Computed values

LC-ωPBE-D3(BJ)/SMD//B3LYP-D4 gives the aqueous cleavage of the Hf-O bond of Hf(OH)3-OAl(OH)2(H2O) (a cluster model of doped or mixed HfO2) by HF (3 extra explicit H2O, [etchant] = 1 M, incoming ligand coordinates to the metal first) (remark: this method missed its lab check; the change with temperature is unreliable; the metal has fewer neighbors than in many solids, so may react far more easily than its film; the metal may hold too few waters; ωB97M-V's barriers on metals are below measured ones; forms with a further bridge, which can be much lower, were left out) a log10 of the per-bond transition state theory rate in s⁻¹ at 80 °C in 1 M etchant of 4.6.
HISS gives an As atom occupying a N lattice site (AsN) in β-Si₃N₄ (N site, CN = 3 (Si), d_avg = 1.74 Å, M = 0 μB (q = -2), 1 μB (q = -3)) (remark: it has rearranged away from the named sites; one charge is never the lowest (negative U); this method missed its lab check) a triple acceptor level (2-/3-) above Ev of 6.08 eV and a triple acceptor level (2-/3-) below Ec of 0.54 eV.
LAK ΔSCF on r2SCAN geometries gives an N atom (bonded to 1 N at 1.35 Å and 3 Ti at 2.01 to 2.06 Å; 2.7 Å from the defect's centre; in the electrode's outer plane) at interstitial O (2.4 Å into the electrode from the electrode's outer plane) in a stack of monoclinic ZrO2(010) between TiN(001) electrodes with 5.5 more O per nm² (remark: atoms' shifts narrowly missed their lab check; one small model of the interface; includes a wider rearrangement of the stack; atoms move off their sites) an EB(N 1s, with defect) − EB(N 1s, same atom without defect) of 0.51 eV.
r2SCAN+rVV10 on rescaled r2SCAN geometries gives He bound to the Al vacancy in tetragonal intermetallic CuAl₂ (I4/mcm) (He coordination: 9 Al + 4 Cu) (remark: not checked against measurements) a vacancy trapping energy of interstitial helium neglecting zero-point energy (positive when trapping is favorable) of 1.43 eV and a trapping energy of interstitial helium at the vacancy (positive if trapping is favourable, including r2SCAN zero-point energy) of 1.44 eV.
B2GP-PLYP-D3(BJ)//ωB97X-D3(BJ) predicts that the gas-phase dissociative electron attachment e⁻ + MoCpF2 → MoCpF + F⁻ (remark: not checked against measurements; a ground state's spin is unsure) has a thermochemical threshold at 0 K of 1.34 eV.
HSE06 (partly with r2SCAN force constants) + T-matrix and Boltzmann transport predicts that a Pb atom occupying a Si lattice site (PbSi) in 3C-SiC (F4̄3m) (charge q = 0, n_def = 1×10²⁰ cm⁻³) (remark: the same calculation in r2SCAN missed its lab check; from a small supercell, whose images affect the defect strongly) has a lattice thermal conductivity κL at 300 K in the mass-only approximation for defect scattering of 174 W/mK and a κ_lat at 300 K with the defect modeled as a pure force-constant perturbation of 382 W/mK.
LDA on rescaled PBEsol geometries predicts that the step edge parallel to [11̄0] between (110) terraces of cubic intermetallic RuAl (Pm3̄m) (1 ML step without reconstruction, from vicinal (2 2 1̄) (w_terrace = 6.0 Å), 2nd most stable step-edge termination at mid-range μ in PBEsol, CN_min = 7 (Ru), ΔN_Al = −0.5 per period referenced to bulk and terraces) (remark: the same calculation in r2SCAN+rVV10 missed its lab check) has an E_step per period (μ halfway between the pure-element limits) of 1725 meV, a ledge energy per unit length at the centre of the chemical potential window set by the pure elements of 411.9 meV/Å, a step formation energy per period in the Ru-rich limit (μ_Ru of pure Ru) of 1411 meV and a step formation energy per period in the Al-rich limit (μ_Al of pure Al) of 2039 meV.
DD-PBE0 on r2SCAN geometries predicts that an extra Ru atom in amorphous LaAlO3 (charge 0, mean over cells) (remark: not checked against measurements; a learned potential made the glass) has an effective migration barrier over 10 Å, measured from the lowest site of 2.32 eV.
r2SCAN + T-matrix and Boltzmann transport gives a F atom occupying an O lattice site (FO) in monoclinic Ga₂O₃ (O_3c site (2 oct. Ga nearest neighbors), charge +1 e, defect conc. 1E20/cm³, w/o free-carrier scattering, 300 K, relaxation time approx.) (remark: this method missed its lab check on dopants that give free carriers; the defect's scattering is probably a little low) a 50% accumulation frequency of the lattice thermal conductivity of 2.2 THz and a phonon MFP at 50% thermal conductivity accumulation of 87 nm.
LC-ωPBE-D3(BJ)/SMD//B3LYP-D4 predicts that the aqueous cleavage of the B-O bond of [B(OH)3-OSiH3]⁻ (a cluster model of borosilicate glass) by water (helped by H3PO4) (with 3 extra water molecules treated explicitly, 1 mol L⁻¹ etchant, via a dissociative pathway) (remark: this method missed its lab check) has an effective activation Gibbs energy at 25 °C (maximum rise above the lowest preceding minimum, reactants included) of 46.2 kJ mol⁻¹ and a log10 of the per-bond transition state theory rate in s⁻¹ at 25 °C in 1 M etchant of 4.7.
a collision-limit estimate on PBE0-D3(BJ) predicts that the gas-phase reaction InEt2(hmds) → InEt(hmds) + Et (hmds: bis(trimethylsilyl)amido) (remark: not checked against measurements) has an upper limit of log10 k∞ (k∞ in s⁻¹) at 200 °C of -5.1, an upper limit of log10 k∞ (k∞ in s⁻¹) at 300 °C of -0.7 and an upper limit of log10 k∞ (k∞ in s⁻¹) at 400 °C of 2.5.
r2SCAN+rVV10//PBE0-D3(BJ) predicts that the gas-phase reaction CH2CHOH → C2H2 + H2O (remark: the same calculation in ωB97M-V missed its lab check on main-group barriers) has a ΔH‡ at 298 K for one step of 323.6 kJ mol⁻¹.
optB88-vdW on rev-vdW-DF2 geometries predicts that an ordered monolayer of the sulfonic acid C18H38O3S (R-SO3H → RSO3* + ½ H2, R = octadecyl) on clean Co(0001) single-crystal surface (molecular coverage 3.17 nm⁻², 1 per periodic cell) (remark: this kind of calculation missed its lab check; such changes were mostly too negative; noisy by about 0.05 eV) has a coating-induced work function change of -0.09 eV.
ωB97M-V/SMD//B3LYP-D4 gives the aqueous reaction H2O + H4O6Si4 (SMILES O1[SiH]2O[SiH]3O[SiH]1O[SiH](O2)O3) → H6O7Si4 (SMILES O[SiH]1O[SiH]2O[SiH](O)O[SiH](O1)O2) (1 mol dm⁻³ in pure water, undissociated forms, no explicit solvent) (remark: checked against only a few measurements) a reaction Gibbs energy ΔrG at 25 °C of -52.2 kJ mol⁻¹ and an electronic reaction energy of -73.0 kJ mol⁻¹.
scalar-relativistic LDA predicts that a free pair of neutral phosphorus and rubidium atoms (most stable electronic state found, E = 0 for the dissociated atoms) (remark: not checked against measurements) has an interatomic potential at 0.5 Å of 1121.5 eV, an interatomic potential at 0.6 Å of 630.2 eV, an interatomic potential at 0.7 Å of 383.7 eV, an interatomic potential at 0.8 Å of 250.7 eV, an interatomic potential at 0.9 Å of 170.2 eV and an interatomic potential at 1 Å of 114.7 eV.
PBEsol ΔSCF on r2SCAN geometries gives a vacancy of O next to a vacancy of Zn in InGaZnO4 (P2/m) (Ga and Zn ordered in rows, charge 0, on the O site with 2 Ga at 1.88 to 2.15 Å and 2 Zn at 1.97 Å, atom: O with 2 Ga at 1.88 to 1.95 Å and 2 Zn at 2.12 to 2.15 Å, 2.3 Å from the defect) (remark: such values missed their lab check) an O 1s XPS chemical shift vs. the equivalent site in the defect-free crystal of 0.82 eV and an O 1s XPS chemical shift vs. the mean of all oxygen sites in the defect-free crystal of 0.91 eV.
r2SCAN + T-matrix and Boltzmann transport predicts that a Fe atom occupying a Ga lattice site (FeGa) in zinc-blende GaAs (F4̄3m) (neutral defect with 5 unpaired electrons, concentration 1 × 10²⁰ cm⁻³) (remark: this method missed its lab check; leaves out scattering by the defect's spin or reorientation; the change in the bonds probably reaches beyond the atoms calculated) has a lattice thermal conductivity κL at 300 K in the mass-only approximation for defect scattering of 41.7 W/mK and a κ_lat at 300 K with the defect modeled as a pure force-constant perturbation of 35.9 W/mK.
rev-vdW-DF2 predicts that Rh(CH₂CHCH)(ads) on Rh(211) has a shortest Rh-Rh bond length at the adsorbate/surface interface of 2.53 angstrom, a d(C_ads–Rh_surf), shortest of 2.06 angstrom, a d_Rh–C of the adsorbed species of 2.01 angstrom, a d_C–H of the adsorbed species of 1.10 angstrom and an intramolecular C–C bond length of the adsorbed species of 1.44 angstrom.
scalar-relativistic r2SCAN predicts that a free pair of neutral indium and lanthanum atoms (lowest-energy electronic state found) has an energy gap between the two lowest electronic configurations found at 1.2 Å of 0.86 eV, an energy gap between the two lowest electronic configurations found at 1.3 Å of 0.49 eV, an energy gap between the two lowest electronic configurations found at 1.4 Å of 0.25 eV, an energy gap between the two lowest electronic configurations found at 1.5 Å of 0.24 eV, an energy gap between the two lowest electronic configurations found at 1.6 Å of 0.40 eV and an energy gap between the two lowest electronic configurations found at 1.8 Å of 0.52 eV.
transition-state theory on optB88-vdW//r2SCAN+rVV10 gives (cyclopentadienyl)tris(dimethylamido)hafnium adsorbed on a full inhibitor layer of octylphosphonic acid (bound by OctPO3H2 → PC8H18O3* + ½ H2; 5.4 per nm²) on clean (110) facet of W (slab cell with a surface area of 1.48 nm²) (remark: not checked against measurements; with estimated vibrations) a common logarithm of k_des in s⁻¹ for the molecularly adsorbed species leaving intact at 150 °C of 10.7 and a common logarithm of k_des in s⁻¹ for the molecularly adsorbed species leaving intact at 250 °C of 12.3.
optB88-vdW//rev-vdW-DF2 gives the reaction Ti(CH3CH(CH3)O)2(NH2)* → Ti(CH3CH(CH3)O)2(NH)* + H* on N/Ti-terminated TiN(100) (remark: the same calculation in rev-vdW-DF2 missed its lab check) an Ea from the adsorbed reactant of 0.96 eV.
HSE06 (relaxed in HSE06) predicts that substitutional N on the O site in amorphous Ga-Zn-O (Ga:Zn = 1:5) (original O-site coordination: 1 Ga + 3 Zn at 1.82, 1.96, 2.02 and 2.38 Å, respectively) (remark: a learned potential made the glass; not checked against measurements, and a related check on crystals missed; one site in one model) has a donor ionization energy (1+/0) of 1.32 eV, an acceptor level (0/1-) below Ec of 1.05 eV, a transition level (1+/1-) above Ev of 1.33 eV, a donor level (1+/0) above Ev of 1.20 eV and an acceptor ionization energy (0/1-) of 1.47 eV.
r2SCAN molecular dynamics gives the recoil ejection of Cl from the surface of pristine Si(100) in the p(2×2) buckled-dimer reconstruction after an uptake of 1.7 HCl nm⁻² (Cl recoil perpendicular to and away from the surface, outermost site, 1 Cl–Si surface bond, cell area 1.18 nm², 0 K) (remark: this method missed its lab check on differences between elements' cohesive energies) a min. recoil energy required for ejection of 4.94 eV and a threshold recoil energy as a multiple of the removal energy without relaxation of 1.20.
RPBE//r2SCAN+rVV10 predicts that the reaction HCl(g) → Cl(surface) + 1/2 H2(g) on Cl adsorbed on clean Cu(111), coverage 1.5 nm⁻² (A = 0.66 nm² per surface cell) (remark: r2SCAN+rVV10 missed its lab check) has an integral reaction energy at this coverage, averaged from zero coverage of -0.55 eV.